Simulation summary

Crystal	Symmetry	Method	Magnetization M [μB per atom]
RbCuF4	Pmmn, #59	r²SCAN	0.00